DFT results

formula; system; theory; closest C-Al separation at the solute atom [Å]; closest C-Sc separation at the solute atom [Å]; Bader charge of the C solute [e]; V_Voronoi of the C solute [Å³]
C atom in an interstitial site at the Σ5 (210) symmetric tilt grain boundary with tilt axis [001] in L12 Al3Sc; preferred segregation site, areal solute density 1/1.12 nm⁻²; r2SCAN; 2.03; 2.24; -3.18; 9.4